Computed values

[DFT-r2SCAN] Sc2Ir2Zn [Immm]: nearest-neighbour bond length d(Ir–Zn) = 2.54 Å, nearest-neighbour bond length d(Sc–Ir) = 2.73 Å
[DFT-r2SCAN] Al₂YbAs₂O₇ [R32, #155]: nearest-neighbour bond length d(Al–O) = 1.70 Å, nearest-neighbour bond length d(As–O) = 1.80 Å, nearest-neighbour bond length d(Yb–O) = 2.44 Å
[DFT-r2SCAN] barium copper nitride (BaCuN) [P4₂/mmc, #131]: nearest-neighbour bond length d(Cu–N) = 1.89 Å, nearest-neighbour bond length d(Ba–N) = 2.79 Å
[DFT-r2SCAN] ZnK₂P₄O₁₂ [Cc, #9]: nearest-neighbour bond length d(P–O) = 1.47 Å, nearest-neighbour bond length d(Zn–O) = 2.02 Å, nearest-neighbour bond length d(K–O) = 2.62 Å
[DFT-r2SCAN] Nb-Fe-Rh-Ga compound NbFeRhGa [F4̄3m, #216]: nearest-neighbour bond length d(Fe–Ga) = 2.64 Å, nearest-neighbour bond length d(Nb–Fe) = 2.64 Å, nearest-neighbour bond length d(Nb–Rh) = 2.64 Å
[r²SCAN+rVV10] C₂₈H₃₂Br₂CuN₈O₂ [P1̄, #2]: nearest-neighbour bond length d(H–O) = 0.98 Å, nearest-neighbour bond length d(H–C) = 1.08 Å, nearest-neighbour bond length d(N–C) = 1.32 Å, closest C–C contact distance = 1.36 Å, nearest-neighbour bond length d(N–Cu) = 1.99 Å, nearest-neighbour bond length d(H–Br) = 2.28 Å
[DFT-r2SCAN] La-Ni-Cu compound La₅Ni₅Cu₂ [C2/m, #12]: nearest-neighbour bond length d(Ni–Cu) = 2.47 Å, closest Ni–Ni contact distance = 2.54 Å, nearest-neighbour bond length d(La–Ni) = 2.84 Å
[DFT-r2SCAN] Y-Zr-Pd compound Y₃ZrPd₁₂ [P4/mmm, #123]: closest Pd–Pd contact distance = 2.80 Å, nearest-neighbour bond length d(Zr–Pd) = 2.80 Å, nearest-neighbour bond length d(Y–Pd) = 2.88 Å
[r²SCAN+rVV10] ordered K₀.₇₅Na₀.₂₅Br [Cmmm, #65]: nearest-neighbour bond length d(Na–Br) = 3.07 Å, nearest-neighbour bond length d(K–Br) = 3.20 Å
[DFT-r2SCAN] Ca-Al-Sn compound Ca₅Al₅Sn [P6̄m2, #187]: closest Al–Al contact distance = 2.68 Å, nearest-neighbour bond length d(Ca–Al) = 3.07 Å, nearest-neighbour bond length d(Ca–Sn) = 3.21 Å
[DFT-r2SCAN] Mn-Co compound Mn₂Co [C2/m, #12]: closest Co–Co contact distance = 2.50 Å, nearest-neighbour bond length d(Mn–Co) = 2.50 Å
[DFT-r2SCAN] Rb₂In₂Te₆O₁₆ [P1̄, #2]: nearest-neighbour bond length d(Te–O) = 1.87 Å, nearest-neighbour bond length d(In–O) = 2.15 Å, nearest-neighbour bond length d(Rb–O) = 2.84 Å
[r²SCAN+rVV10] AuKI₂Br₂ [P2₁/c, #14]: nearest-neighbour bond length d(Au–Br) = 2.46 Å, nearest-neighbour bond length d(Au–I) = 2.66 Å, nearest-neighbour bond length d(K–Br) = 3.42 Å
[DFT-r2SCAN] strontium calcium niobium oxide (Sr₂CaNbO₆) [P2₁/c, #14]: nearest-neighbour bond length d(Nb–O) = 1.99 Å, nearest-neighbour bond length d(Ca–O) = 2.30 Å, nearest-neighbour bond length d(Sr–O) = 2.50 Å
[r²SCAN+rVV10] Rb2MgGeCl6 [Fm-3m]: nearest-neighbour bond length d(Mg–Cl) = 2.48 Å, nearest-neighbour bond length d(Ge–Cl) = 2.62 Å, nearest-neighbour bond length d(Rb–Cl) = 3.60 Å
[DFT-r2SCAN] PdAg4Au7 [P-1]: nearest-neighbour bond length d(Ag–Au) = 2.87 Å, closest Au–Au contact distance = 2.87 Å, nearest-neighbour bond length d(Pd–Au) = 2.87 Å
[DFT-r2SCAN] bismuth gold oxide (Bi₃AuO₇) [C222₁, #20]: nearest-neighbour bond length d(Au–O) = 2.02 Å, nearest-neighbour bond length d(Bi–O) = 2.26 Å
[DFT-r2SCAN] K4GeO4 [P-1]: nearest-neighbour bond length d(Ge–O) = 1.77 Å, nearest-neighbour bond length d(K–O) = 2.58 Å
[DFT-r2SCAN] InBi₂O₄Br [P4/mmm, #123]: nearest-neighbour bond length d(Bi–O) = 2.22 Å, nearest-neighbour bond length d(In–O) = 2.32 Å, nearest-neighbour bond length d(Bi–Br) = 3.47 Å
[DFT-r2SCAN] La-Mg-Ni compound La₁₂MgNi₅ [Immm, #71]: closest Ni–Ni contact distance = 2.70 Å, nearest-neighbour bond length d(La–Ni) = 2.75 Å, nearest-neighbour bond length d(La–Mg) = 3.57 Å
[r²SCAN+rVV10] mercury tin bromide (Hg₂SnBr₈) [C2/m, #12]: nearest-neighbour bond length d(Hg–Br) = 2.45 Å, nearest-neighbour bond length d(Sn–Br) = 2.61 Å
[r²SCAN+rVV10] potassium lithium zinc bromide (K₂LiZnBr₅) [Cmc2₁, #36]: nearest-neighbour bond length d(Zn–Br) = 2.39 Å, nearest-neighbour bond length d(Li–Br) = 2.50 Å, nearest-neighbour bond length d(K–Br) = 3.18 Å
[DFT-r2SCAN] rubidium indium vanadium oxide (Rb₃InV₂O₈) [P3̄m1, #164]: nearest-neighbour bond length d(V–O) = 1.65 Å, nearest-neighbour bond length d(In–O) = 2.16 Å, nearest-neighbour bond length d(Rb–O) = 2.74 Å
[DFT-r2SCAN] HfAgZn14 [Amm2]: closest Zn–Zn contact distance = 2.58 Å, nearest-neighbour bond length d(Ag–Zn) = 2.68 Å, nearest-neighbour bond length d(Hf–Zn) = 2.75 Å